Calculated properties

crystal, space group, theory, cell volume per atom [A^3/atom]
Pt5Al, C2/m, EAM (force field), 15
LaRuNAs, P4/nmm, r²SCAN, 17
Zr2WTiTe8, C2/m, rVV10, 29
W2Au10ZnPd3, Amm2, r²SCAN, 17
Y3LuCu4C4, I-42m, PET-OMat-S (machine-learned potential), 16
Sr2Ca2Mg2P2BiSb, Cm, SevenNet-l3i5 (machine-learned potential), 29
HgZn4STe4, F222, PET-MAD-S 1.6 (machine-learned potential), 28
YNiAl2, Cmmm, MACE-MPA-0 (machine-learned potential), 19